DFT results

Crystal; Space group; System; Theory; Remark; Result
TiAg₃; Pm-3m; -; DFT-PBE; -; volume 18 Å³ per atom
Co3Pd; Imm2; spins alternating (100) planes; LAK; doubtful: it includes the strain energy of another functional's geometry; energy relative to the ferromagnetic start 294.7 meV per Co atom
KCrP₂O₇; C2; at the lattice parameters of KCrAs₂O₇; DFT-PBE; doubtful; hole mass (harmonic mean over directions) 5.433 m_e
PbReS₂Se₂; P3m1; -; rev-vdW-DF2; -; volume 22 Å³ per atom
CdZnSSe; P3m1; -; Stillinger-Weber (force field); -; volume 24 Å³ per atom
Li₂TaPO₆; R3; -; revPBE; -; theoretical band gap 3.5 eV
ZnIn₄SnN₆; Cm; -; DFT-PBE; -; theoretical band gap 0.0 eV
AgLiSb₂F₁₂; R-3m; at 7.5 GPa; DFT-PBEsol; -; volume 15 Å³ per atom
YSc₂In₂N₅; R-3m; -; DFT-PBEsol; -; "lattice constant a 3.293 Å; lattice constant c 39.29 Å; density 6.460 g/cm³; mean distance to the nearest neighbour 2.296 Å"
RuCo₃Si₄; R3; +3% equibiaxial strain in (0001); DFT-PBE; -; strain normal to the (0001) plane -2.309 %
BiRuO₃; P4mm; -; DFT (LDA); -; density of states within about 0.2 eV of the Fermi level 0.527 states/eV per atom
PdAuBi₈; C222; -1% equibiaxial strain in (100); DFT-PBEsol; -; theoretical band gap 0.0 eV
YSc₂Al₂N₅; R3m; at 6 GPa; DFT (LDA); -; theoretical band gap 0.2 eV
YPb₂NbO₆; P4/mmm; at the lattice parameters of ScPb₂NbO₆; DFT-PBEsol; doubtful; hole mass (harmonic mean over directions) 0.650 m_e
Mg₃SiSe; P3m1; -; MACE-MPA-0 (machine-learned potential); -; volume 23 Å³ per atom
GaAlP2; P-4m2; -; DFT (LDA); -; volume 20 Å³ per atom
Pb4IBr7; Cm; -; DFT-r2SCAN; -; theoretical band gap 2.9 eV
β-Fe2PO5; I41/amd; -0.8% uniaxial strain along [001]; DFT-r2SCAN; -; mean transverse strain 0.222 %
LiIrAl2; Fm-3m; -; rSCAN; -; formation energy -0.8 eV per atom
double perovskite LiSr₂ReO₆; Fm-3m; +3% strain applied along the [111] axis; DFT-PBEsol; -; electron effective mass 0.89 electron masses
Cs₂TaNbO₆; P4/mmm; -; DFT-r2SCAN; -; electron effective mass 0.45 electron masses
Ru₂CoNiSi₈; P4mm; -; DFT-PBE; -; density of states within about 0.4 eV of the Fermi level 0.412 states/eV per atom
Li₃AgCl₃Br; I4mm; uniaxial [110] strain of +2%, laterally clamped; PBE+D3; -; "energy relative to the unstrained cell 1.408 meV/atom; uniaxial stress, positive in tension 1.150 GPa"
TaMoCN; Cm; at the lattice parameters of TaNbCN; DFT-PBEsol; -; density of states at the Fermi level 0.147 states/eV per atom
CoAuCuIn; F-43m; -3.6% biaxial strain in the (110) plane, other dimensions held; DFT (LDA); doubtful; magnetic moment 0.0 μB per atom
ordered SnS₁.₇₅Te₀.₂₅; P3m1; under biaxial strain of +3% in the (0001) plane, other dimensions fixed; r²SCAN+D3(BJ); -; "mean distance to the nearest neighbour 2.640 Å; shortest distance from Te to its first shell of neighbours 2.904 Å; longest distance from Te to its first shell of neighbours 2.904 Å"
Hg₂Zn₂S₃Se; P3m1; +2.4% equibiaxial strain in (11-20); DFT-PBE; -; "lattice constant a 4.127 Å; lattice constant c 27.70 Å; density 5.888 g/cm³; mean distance to the nearest neighbour 2.468 Å; shortest distance from Zn to its first shell of neighbours 2.364 Å; longest distance from Zn to its first shell of neighbours 2.530 Å"
B2NP; R3m; +2% biaxial strain in the (0001) plane, other dimensions held; B3LYP; -; theoretical band gap 2.2 eV
ordered In₀.₇₅Ga₀.₂₅N; C2/m; -1.6% equibiaxial strain in (001); DFT-PBEsol; doubtful; hole mass (harmonic mean over directions) 0.859 m_e
Co₂Ag; I4/mmm; -1.2% equibiaxial strain in (001); MACE-MPA-0 (machine-learned potential); -; volume 13 Å³ per atom
SnGeN2; I-42d; at 6 GPa; DFT-PBE; -; "lattice constant a 5.580 Å; lattice constant c 7.184 Å; density 6.513 g/cm³; mean distance to the nearest neighbour 2.042 Å; shortest distance from Ge to its first shell of neighbours 1.880 Å; longest distance from Ge to its first shell of neighbours 1.880 Å"
ordered GaP₀.₂As₀.₈; R3m; -; DFT-PBEsol; -; electron effective mass 0.04 electron masses